Calculated properties

At the DFT-PBEsol level, MoNbHf [Imma] shows a lowest zone-centre optic mode frequency (negative when imaginary) of 126.1 cm-1, an electron-phonon coupling constant λ of 0.368 and an electronic MFP λe (T = 300 K) of 5.960 nm.

According to SevenNet-0 (machine-learned potential), SnSc₂P [R3̄m] has a formation energy from the elements of -1.1 eV per atom.

At the DFT-PBEsol level, InAlRaTe₄ [I222] (ε_[100] = -1.2%, uniaxial) shows a cell volume per atom of 36 Å3/atom.

According to SCAN0, AgI [Cmme] has a calculated bandgap of 3.8 eV. As measured, AgI (phase not stated) has a band gap of 2.8 eV (direct).

At the DFT-r2SCAN level, Ir₂CoScB₂ [Cccm] ((010)-plane biaxial strain: +2%) (remark: without LO-TO splitting) shows a highest phonon wavenumber at q = 0 (without LO–TO splitting) of 782 cm-1.

According to DFT-PBEsol, Hf2TiNi [P4mm] has a lowest zone-centre optic mode frequency (negative when imaginary) of 97.66 cm-1, a phonon resistivity ρph perpendicular to c at T = 300 K of 52.49 μΩ-cm, a phonon contribution to the c-axis resistivity at 300 K of 63.28 μΩ-cm, an electron-phonon coupling constant λ of 0.697 and an electronic MFP λe (T = 300 K) of 2.301 nm.

At the DFT (LDA) level, WLaN₃ [Pmc2₁] shows a cell volume per atom of 12 Å3/atom.

According to PBE0-1/3+SOC, SnCdTl₂Te₄ [I4̄2m] has a calculated minimum direct band gap of 1.401 eV.

At the evGW0@r2SCAN level, Rb₃KGe₂As₄ [Cm] shows a calculated bandgap of 2.0 eV.

At the MGGAC level, ZnCd₂BeS₄ [R3m] (under uniaxial strain of +2.4% in the [112̄0] direction, other dimensions fixed) shows a calculated bandgap of 2.5 eV.

According to SevenNet-l3i5 (machine-learned potential), ScAlGe₂O₇ [C2] has a lowest zone-centre optic mode frequency (negative when imaginary) of 59.22 cm-1.

At the DFT-r2SCAN level, Ta2Nb2AsN3 [Pmm2] (-0.8% biaxial strain in the (001) plane) shows a largest N–ligand distance in the first coordination shell of 2.313 Å and a strain component in the direction normal to (001) of 0.531 %.

According to DFT-r2SCAN, BaLi₂Se₂ [P3̄m1] (remark: doubtful: two programs disagree under PBEsol) has a κph ∥ c at 300 K of 4.606 W m-1 K-1.

According to WC, Na₃As [Pm3̄m] has a Poisson's ratio (Voigt–Reuss–Hill average) of 0.301.

According to DFT-PBEsol, GaAl2N3 [I-4m2] (at 6 GPa) has a lowest zone-centre optic mode frequency (negative when imaginary) of 211.2 cm-1, a lattice thermal conductivity at 300 K, averaged over x, y and z of 138.6 W m-1 K-1, a κph(300 K) perpendicular to the c axis of 165.8 W m-1 K-1 and an isotopically pure lattice thermal conductivity κ_pure at 300 K, averaged over x, y and z of 145.9 W m-1 K-1.

At the DFT-r2SCAN level, ordered PbGe₀.₅Sn₀.₅ [P3m1] shows a lowest zone-centre optic mode frequency (negative when imaginary) of 20.28 cm-1.

According to SCAN, NbHf₂Te₆ [P3̄1m] (remark: doubtful: it includes the strain energy of another functional's geometry) has a formation energy from the elements of -0.7 eV per atom.

According to DFT-PBEsol, Co2ZnGe2 [P-3m1] has a bulk resistivity at room temperature of 18 μΩ-cm.

At the r2SCAN+D3(BJ) level, zinc-blende ZnSe [F-43m] (remark: doubtful: it includes the strain energy of another functional's geometry) shows a formation energy from the elements of -0.8 eV per atom. Experimentally, it has a formation enthalpy of -164.54 kJ/mol (298 K).

At the OFR2 level, CaZrSb [P4/nmm] shows a formation energy from the elements of -0.9 eV per atom.

According to TM, AcF₂I [P3̄m1] has a calculated minimum direct band gap of 4.473 eV.

According to DFT-r2SCAN, VFe [Pm3̄m] ((001)-plane biaxial strain: -2%) (remark: doubtful) has a lowest zone-centre optic mode frequency (negative when imaginary) of 203.7 cm-1.

At the DFT-r2SCAN level, ordered Hg₀.₅Mg₀.₅Se [Pmc2₁] ((001)-plane biaxial strain: +1.2%) shows a ΔE vs. the undeformed cell of 2.030 meV atom⁻¹ and a mean biaxial stress (tension positive) of 0.962 GPa.

According to PET-OMat-S (machine-learned potential), GaIn₄AsP₄ [Imm2] has a GH of 32.34 GPa, a modulus of elasticity (Hill average) of 81.98 GPa, a Poisson's ratio (Voigt–Reuss–Hill average) of 0.267, a Vickers hardness HV from an empirical formula of 4.884 GPa, a longitudinal wave velocity of the polycrystalline aggregate of 4.669 km/s and a polycrystalline transverse sound velocity of 2.631 km/s.

At the DFT-HSE06 level, Ru₂LaSb₂ [I4/mmm] shows a bulk modulus of 125 GPa.

According to RS-DDH, RbHS [Cmcm] ((001)-plane biaxial strain: -2%) has a calculated minimum direct band gap of 5.622 eV.

According to DFT-PBEsol, Mg2HgZnS4 [R3m] has a bulk modulus of 62 GPa.

At the DFT-PBEsol level, In4AlAs2Sb3 [Imm2] shows a bulk modulus of 49 GPa.

At the DFT-HSE06 level, CsRbS [R-3m] shows a cell volume per atom of 42 Å3/atom.

At the DFT-PBEsol level, KH₃N₃C₃O₃Cl [R3m] (remark: doubtful: it relaxed to a cell whose proportions differ from the given one's by over 8%) shows an electron effective mass m* of 7.62 m₀.

At the PET-MAD-S 1.6 (machine-learned potential) level, Mg7In [Fm-3m] (remark: without LO-TO splitting) shows a highest phonon wavenumber at q = 0 (without LO–TO splitting) of 261 cm-1.

At the r2SCAN+D4+SOC level, Cd₂Si₂PSbAs₂ [C2] (ε_[010] = +1%, uniaxial) shows a ΔE vs. the undeformed cell of 0.499 meV atom⁻¹ and an applied uniaxial stress (σ > 0 for tension) of 0.663 GPa.